When BaPdAuIn2 [P4/nmm] is calculated with DFT (r2SCAN), the D(E$_F$) with spin-orbit interaction is 0.44 per eV per atom.
We ran DFT (r2SCAN) on ScPt6In [P4/mmm] and found that its D(E$_F$) with spin-orbit interaction is 0.72 per eV per atom.
When WCo2Rh [Cmcm] is calculated with DFT (r2SCAN), the D(E$_F$) with spin-orbit interaction is 0.52 per eV per atom and the SOC-corrected cohesive energy is 5.56 eV per atom.
We ran DFT (r2SCAN) on Hf$_4$Pd$_{15}$Al [P4/mmm] and found that its D(E$_F$) with spin-orbit interaction is 0.09 per eV per atom.
We ran r2SCAN+rVV10 on ScTe3 [P21/m] and found that its D(E$_F$) with spin-orbit interaction is 0.30 per eV per atom.
We ran DFT (r2SCAN) on Y6SnSi2 [Immm] and found that its D(E$_F$) with spin-orbit interaction is 0.50 per eV per atom.
When LaPtGa [P$\bar{6}$m2] is calculated with DFT (r2SCAN), the D(E$_F$) with spin-orbit interaction is 0.62 per eV per atom.
When ZrAu$_2$ [P6/mmm] is calculated with DFT (r2SCAN), the D(E$_F$) with spin-orbit interaction is 0.54 per eV per atom.
When Ta$_2$GaSb$_3$ [P$\bar{4}$m2] is calculated with DFT (r2SCAN), the D(E$_F$) with spin-orbit interaction is 0.30 per eV per atom.
When WFe$_3$Pt$_{12}$ [P4/mmm] is calculated with DFT (r2SCAN), the D(E$_F$) with spin-orbit interaction is 0.62 per eV per atom and the SOC-corrected cohesive energy is 5.46 eV per atom.
When La$_3$PtIn$_3$Ge$_2$ [P$\bar{6}$2m] is calculated with DFT (r2SCAN), the D(E$_F$) with spin-orbit interaction is 0.47 per eV per atom.
We ran DFT (r2SCAN) on CaPtSi$_2$ [Cmcm] and found that its D(E$_F$) with spin-orbit interaction is 0.30 per eV per atom and its SOC-corrected cohesive energy is 4.97 eV per atom.
We ran r2SCAN+rVV10 on Pt$_2$GaSe$_3$ [P$\bar{3}$m1] and found that its D(E$_F$) with spin-orbit interaction is 0.22 per eV per atom.
We ran DFT (r2SCAN) on Hf$_4$Ni$_4$Si$_7$ [I4/mmm] and found that its D(E$_F$) with spin-orbit interaction is 0.40 per eV per atom and its SOC-corrected cohesive energy is 5.74 eV per atom.
When Ce3Sn5 [Cmcm] is calculated with DFT (r2SCAN), the D(E$_F$) with spin-orbit interaction is 0.84 per eV per atom.
When La$_2$PtAl$_3$ [R$\bar{3}$m] is calculated with DFT (r2SCAN), the D(E$_F$) with spin-orbit interaction is 0.47 per eV per atom and the SOC-corrected cohesive energy is 4.72 eV per atom.